Simulation summary

orthorhombic Mg3PtIn (Pmmn) | r2SCAN | colour CIELAB (L*) 87 | colour CIELAB (a*) 2 | colour CIELAB (b*) 1 | colour CIELAB (C*) 2
V3Mo3Si2 (R32) | r2SCAN | elastic constant (C11) 421 GPa | elastic constant (C12) 146 GPa | elastic constant (C13) 151 GPa | elastic constant (C33) 415 GPa | elastic constant (C44) 146 GPa | elastic constant (C14) 12.9 GPa
Ti3NiPd2 (Cmmm) | r2SCAN | states at the Fermi level per eV per atom of its element (Ti 3d) 1.25 | states at the Fermi level per eV per atom of its element (Ni 3d) 0.75 | states at the Fermi level per eV per atom of its element (Pd 4d) 0.27
tetragonal CaAg2NpS4 (I-4m2) | r2SCAN shifted to the HSE06 gap | refractive index at long wavelengths 3.11 | electronic permittivity 9.70 | refractive index at 589 nm 2.75 | birefringence at long wavelengths 0.329 | birefringence at 589 nm 0.006 | onset of direct absorption at 1 per μm 0.62 eV
tetragonal Hf2ZrBi (P4/mmm) | r2SCAN | states at Fermi level with spin-orbit coupling 0.95 per eV per atom
orthorhombic Sr(OH)F (Pmn2_1) | r2SCAN | energy above hull 41 meV/atom | cohesive energy 4.74 eV/atom | density 3.52 g/cm³
rhombohedral Cs2Pb(SeO3)2 (R-3m) | r2SCAN | mean Bader basin volume (Cs) 33.3 Å³ | mean Bader basin volume (Pb) 22.4 Å³ | mean Bader basin volume (Se) 17.1 Å³ | mean Bader basin volume (O) 17.3 Å³
Li2MgW2O8 (P-1) | r2SCAN | mean Bader basin volume (Li) 3.0 Å³ | mean Bader basin volume (Mg) 4.7 Å³ | mean Bader basin volume (W) 9.0 Å³ | mean Bader basin volume (O) 13.4 Å³
rhombohedral Ni2Ge(BO3)2 (R-3) | r2SCAN+U+rVV10 | distance to the next valence band of its spin 1.00 eV
orthorhombic NaCa2TcN4 (Pmn2_1) | r2SCAN shifted to the HSE06 gap | refractive index at long wavelengths 2.32 | electronic permittivity 5.40 | refractive index at 589 nm 2.49 | birefringence at long wavelengths 0.077 | birefringence at 589 nm 0.094 | Abbe number 9.7
monoclinic Nd2Ta2O7Cl2 (C2/m) | r2SCAN | electron density of states mass 5.2 m_e | effective density of conduction states at 300 K 2.9e+20 per cm³ | distance to the next conduction band 0.24 eV | hole mass 2.7 m_e | hole density of states mass 5.3 m_e | effective density of valence states at 300 K 3e+20 per cm³
inverse Heusler TiFe2Co | r2SCAN | log moment slope with log volume 1.26 | hydrostatic bulk modulus 161 GPa
orthorhombic Cs2AgNbS4 (Fddd) | HSE06 | calculated least direct gap 3.27 eV | calculated band gap with spin-orbit coupling 3.16 eV
trigonal Sr2SeAt2 (P-3m1) | r2SCAN+rVV10 | electron mass (in the ab plane) 0.47 m_e | electron mass (along c) 1.0 m_e
monoclinic Sc2Cr4Ga3C3 (C2/c) | r2SCAN | net moment 0.00 μB per atom
Sr2ZnAl (Amm2) | r2SCAN | states at the Fermi level 0.73 per eV per atom
monoclinic SrFe(TeO3)2 (C2/c) | r2SCAN+U shifted to the HSE06 gap | calculated onset above band gap 0.07 eV | onset of direct absorption at 10 per μm 4.58 eV | direct absorption at 589 nm 0.00 per μm | efficiency of an ideal solar cell 0.5 μm thick by direct absorption 4.1 %
cubic AgSc5S8 (F-43m) | r2SCAN shifted to the HSE06 gap | refractive index at long wavelengths 2.52 | electronic permittivity 6.34 | refractive index at 589 nm 2.73 | onset of direct absorption at 1 per μm 2.66 eV | calculated onset above band gap 0.25 eV | onset of direct absorption at 10 per μm 3.41 eV
C24H32Cl12N6O2Pd3 (P-1) | r2SCAN+rVV10 | nearest neighbours (H–O) 0.98 Å | nearest neighbours (N–H) 1.03 Å | nearest neighbours (H–C) 1.08 Å | nearest neighbours (C–C) 1.38 Å | nearest neighbours (H–Cl) 2.01 Å | nearest neighbours (Pd–Cl) 2.29 Å
SrTi2Pt2 (I4/mmm) | r2SCAN | interband ε2 (0.5 eV) 56 | interband ε2 (0.75 eV) 31 | interband ε2 (1 eV) 22 | interband ε2 (1.25 eV) 21 | interband ε2 (1.5 eV) 15 | interband ε2 (2 eV) 17
C11H13NO (P21) | r2SCAN+rVV10 | electron density of states mass 11 m_e | effective density of conduction states at 300 K 9.2e+20 per cm³ | distance to the next conduction band 0.00 eV | hole mass 6.0 m_e | hole density of states mass 5.5 m_e | effective density of valence states at 300 K 3.2e+20 per cm³
monoclinic HfTa6Mo2 (C2/m) | r2SCAN | electrons per atom (filled shells, Hf 5d) 3.0 | band centre from the Fermi level (filled shells, Hf 5d) -1.80 eV | electrons per atom (filled shells, Ta 5d) 4.0 | band centre from the Fermi level (filled shells, Ta 5d) -1.89 eV | electrons per atom (filled shells, Mo 4d) 5.4 | band centre from the Fermi level (filled shells, Mo 4d) -1.92 eV
monoclinic Na2PaNpN4 (P2/m) | r2SCAN | net moment 0.00 μB per atom
orthorhombic Mg6InGa2 (Immm) | r2SCAN | permittivity at 633 nm (ε1) -21 | permittivity at 633 nm (ε2) 25